filled skutterudite LaPt₄Ge₁₂ (DFT-r2SCAN optimised crystal structure) was studied in LAK + Boltzmann transport with a constant relaxation time (remark: the same calculation in r2SCAN missed its lab check on Hall coefficients for a constant mean free path), where its ordinary low-field Hall coefficient RH at 295 K (negative for electrons) equals 1.57 ×10⁻¹⁰ m³/C.

HfRhGe (#189) (DFT-r2SCAN optimised crystal structure) was studied in PBEsol + Boltzmann transport with a constant relaxation time (remark: the same calculation in r2SCAN missed its lab check on Hall coefficients for a constant mean free path), where its ordinary Hall coefficient for B ∥ a and ωcτ ≪ 1 at 295 K (RH < 0 for electrons) equals 2.00 ×10⁻¹⁰ m³/C, its low-field ordinary Hall coefficient RH at 295 K for B ∥ c equals 4.68 ×10⁻¹⁰ m³/C and its orientationally averaged weak-field ordinary Hall coefficient at 295 K equals 2.89 ×10⁻¹⁰ m³/C.